Calculated properties

Compound; System; Method; Remark; Result
isolated V⁰–Xe⁰ atom pair; state: lowest found, ratio: interaction energy / unscreened nuclear repulsion energy; scalar-relativistic r2SCAN; not checked against measurements; "screening function at r = 0.3 Å 0.133; screening function at r = 0.35 Å 0.105; screening function at r = 0.4 Å 0.0842; screening function at r = 0.45 Å 0.0689; screening function at r = 0.5 Å 0.0561; screening function at r = 0.6 Å 0.0368"
isolated Cr⁰–Te⁰ atom pair; state: lowest found, ratio: interaction energy / unscreened nuclear repulsion energy; scalar-relativistic r2SCAN; not checked against measurements; screening function at r = 2.2 Å -0.000228
isolated Si⁰–V⁰ atom pair; state: lowest found, ratio: interaction energy / unscreened nuclear repulsion energy; scalar-relativistic r2SCAN; not checked against measurements; "screening function at r = 0.15 Å 0.359; screening function at r = 0.2 Å 0.273; screening function at r = 0.25 Å 0.217; screening function at r = 0.3 Å 0.177; screening function at r = 0.35 Å 0.141; screening function at r = 0.4 Å 0.112"
isolated Ru⁰–Au⁰ atom pair; state: lowest found, ratio: interaction energy / unscreened nuclear repulsion energy; scalar-relativistic r2SCAN; not checked against measurements; "screening function at r = 0.4 Å 0.0628; screening function at r = 0.45 Å 0.0491; screening function at r = 0.5 Å 0.0389; screening function at r = 0.6 Å 0.0255; screening function at r = 0.7 Å 0.0172; screening function at r = 0.8 Å 0.0115"
isolated Mn⁰–In⁰ atom pair; state: lowest found, ratio: interaction energy / unscreened nuclear repulsion energy; scalar-relativistic r2SCAN; not checked against measurements; "screening function at r = 0.7 Å 0.0236; screening function at r = 0.8 Å 0.0163; screening function at r = 0.9 Å 0.0117; screening function at r = 1 Å 0.00858; screening function at r = 1.1 Å 0.00627; screening function at r = 1.2 Å 0.00457"
isolated F⁰–Kr⁰ atom pair; state: lowest found, ratio: interaction energy / unscreened nuclear repulsion energy; scalar-relativistic r2SCAN; not checked against measurements; "screening function at r = 1.6 Å 0.00108; screening function at r = 1.8 Å 0.000387; screening function at r = 2 Å 5.48e-05; screening function at r = 2.2 Å -8.02e-05; screening function at r = 2.4 Å -0.000117"
isolated C⁰–Mg⁰ atom pair; state: lowest found, ratio: interaction energy / unscreened nuclear repulsion energy; scalar-relativistic r2SCAN; not checked against measurements; "screening function at r = 0.7 Å 0.0516; screening function at r = 0.8 Å 0.0383; screening function at r = 0.9 Å 0.0293; screening function at r = 1 Å 0.0228; screening function at r = 1.1 Å 0.0177; screening function at r = 1.2 Å 0.0131"
isolated Rh⁰–Ag⁰ atom pair; state: lowest found, ratio: interaction energy / unscreened nuclear repulsion energy; scalar-relativistic r2SCAN; not checked against measurements; screening function at r = 2.4 Å -0.000135